Computed values

HSE06 predicts that LaAgAlTaO6 (F-43m, No. 216) has a formation energy of -2.72 eV per atom.
r2SCAN gives Y5Ge4 (Cmce, No. 64) a shear modulus of 30 GPa and a Young's modulus of 80 GPa.